Simulation summary

hexagonal Ti4AuSiC2 (P-6m2); GGA-PBEsol; electrical resistivity at 300 K: 40.8 micro-ohm cm